Calculated properties

r²SCAN on HSE06 geometries gives the point defect Cd$_{Si}$ in silicon (Si) (charge -1, spin 1/2, about Cs symmetry, nucleus: Si with 4 Si at 2.35 to 2.36 Å, 6.07 Å from the atom with the most spin, mean of 2 alike) (remark: sensitive to the k-mesh) a net spin on the atom (in its Voronoi cell) of 0.026 electrons.
r²SCAN on HSE06 geometries gives the V$_{C}$-V$_{Si}$ associate in 3C-silicon carbide (3C polytype, charge 0, spin 1, about C3v symmetry, nucleus: Si with 4 C at 1.88 to 1.89 Å, 4.67 Å from the atom with the most spin, mean of 6 alike) a net spin on the atom (in its Voronoi cell) of 0.005 electrons.